Simulation summary

Ca3FeN3 in P63/m, neutral N vacancy, 28-atom cell, from the pure elements
functional: BEEF-vdW
remark: doubtful: it includes the strain energy of another functional's geometry
E_form: 2.3 eV

In2Al4AsSb5 in P1, neutral Sb-on-In antisite (next to 1 As and 3 Sb), 24-atom cell, from the pure elements
functional: DFT-LDA
remark: doubtful: it includes the strain energy of another functional's geometry
E_form: 1.3 eV

C4CuK3N4 in R3c, no. 161, neutral interstitial potassium, 48-atom supercell, elemental reference states
functional: GGA-PBEsol
E_form: 1.5 eV

F5Pd2Rb in Imma, no. 74, neutral fluorine-site vacancy (site 2 of 2), 32-atom supercell, elemental reference states
functional: HSE
remark: doubtful: it includes the strain energy of another functional's geometry
E_form: -0.3 eV

Ti4AgCu3Al4 in Amm2, neutral Ti vacancy (next to 2 Ag, 7 Al, 3 Cu and 4 Ti), 36-atom cell, from the pure elements
functional: r2SCAN+rVV10
E_form: 2.9 eV

Ag2Se3Sn in Fdd2, no. 43, neutral silver-site vacancy (site 2 of 3), 24-atom supercell, elemental reference states
functional: r²SCAN
E_form: 0.8 eV

Y2Ir3PtSi4 in P-4m2, neutral Pt-on-Si antisite (site 3 of 3), 30-atom cell, from the pure elements
functional: r²SCAN
E_form: 2.0 eV

C2Ge6Si5Sn3 in P1, no. 1, neutral interstitial hydrogen, 32-atom supercell, elemental reference states
functional: r²SCAN
E_form: -0.9 eV

GeNiTi in P4/nmm, no. 129, neutral nickel-site vacancy, 24-atom supercell, elemental reference states
functional: r²SCAN
E_form: 1.3 eV

CuS3ScSn in P2_1/m, no. 11, neutral interstitial tin, 36-atom supercell, elemental reference states
functional: HSE
remark: doubtful: it includes the strain energy of another functional's geometry
E_form: 2.2 eV

Pd14ScZn in P4/mmm, no. 123, neutral palladium-site vacancy (site 4 of 5), 32-atom supercell, elemental reference states
functional: r2SCAN+SOC
remark: doubtful: it includes the strain energy of another functional's geometry
E_form: 1.2 eV

Ga5PtRh4 in P4/mmm, no. 123, neutral interstitial carbon, 40-atom supercell, elemental reference states
functional: SOGGA
remark: doubtful: it includes the strain energy of another functional's geometry
E_form: 2.9 eV

AlAu4Ba2Ge3 in P-4m2, no. 115, neutral antisite germanium on the gold sublattice (site 3 of 3), 30-atom supercell, elemental reference states
functional: PET-OMAD-S (machine-learned potential)
E_form: 0.3 eV

TaRhCuGa in F-43m, neutral Ta-on-Ga antisite, 32-atom cell, from the pure elements
functional: HSE
remark: doubtful: it includes the strain energy of another functional's geometry
E_form: 2.8 eV

Nb2Pd9Y in P4/mmm, no. 123, neutral palladium-site vacancy (site 2 of 4), 24-atom supercell, elemental reference states
functional: optB88-vdW
remark: doubtful: it includes the strain energy of another functional's geometry
E_form: 1.9 eV

MgOZr3 in Pm-3m, no. 221, neutral antisite zirconium on the magnesium sublattice, 35-atom supercell, elemental reference states
functional: PET-MAD-S 1.6+D3(BJ) (machine-learned potential)
E_form: -0.1 eV

Au3Ba4Zn in Pmm2, no. 25, neutral antisite gold on the zinc sublattice, 32-atom supercell, elemental reference states
functional: r²SCAN
E_form: -1.2 eV

CdHg2S3 in I-4m2, neutral S vacancy (next to 4 Hg), 30-atom cell, from the pure elements
functional: GGA-PBEsol
E_form: 1.5 eV

AuBa2Zn3 in Fmmm, no. 69, neutral gold-site vacancy, 36-atom supercell, elemental reference states
functional: GGA-PBEsol
E_form: 1.7 eV

Au3Ba2MgZn4 in P-4m2, no. 115, neutral interstitial barium, 30-atom supercell, elemental reference states
functional: HSE
remark: doubtful: it includes the strain energy of another functional's geometry
E_form: 3.1 eV

Ba2O8Zr3 in C2/m, no. 12, neutral barium-site vacancy, 26-atom supercell, elemental reference states
functional: GGA-PBEsol
remark: doubtful: the cell isn't fully relaxed
E_form: 9.8 eV

NbPV in P31m, no. 157, neutral antisite niobium on the vanadium sublattice, 27-atom supercell, elemental reference states
functional: TM
remark: doubtful: it includes the strain energy of another functional's geometry
E_form: 0.6 eV

Ca2Ga3Ir4Zn in P-4m2, no. 115, neutral antisite iridium on the zinc sublattice, 40-atom supercell, elemental reference states
functional: GGA-PBEsol
E_form: 1.2 eV

Ge6SiC in R3m, neutral Ge vacancy (site 1 of 6), 32-atom cell, from the pure elements
functional: SOGGA11
remark: doubtful: it includes the strain energy of another functional's geometry
E_form: 1.9 eV